Formula & Case & Method & Remark & E$_{TS}$ − E$_{IS}$, with the adsorbed reactant as initial state [eV] & Reverse activation energy relative to the separately adsorbed products [eV] & E$_{TS}$(covered) − E$_{TS}$(clean), both relative to the gas phase [eV] \\
\hline
CH$_{2}$CHCHCH$_{2}$* → CH$_{2}$CHCCH$_{2}$* + H* on Rh(211) precovered with 5.6 O/nm² & A = 1.07 nm² & optB88-vdW//rev-vdW-DF2 & the same calculation in rev-vdW-DF2 missed its lab check on clean surfaces' barriers; the layer rearranges into a higher form than its reference, and a lower one may exist; the search may have missed a lower arrangement of the layer & 1.31 & 0.58 & 0.88 \\